Calculated properties

Compound	Symmetry	Theory	Enthalpy of formation [eV/atom]
Pt2MnBa2	P-3m1, no. 164	r²SCAN+rVV10	-0.64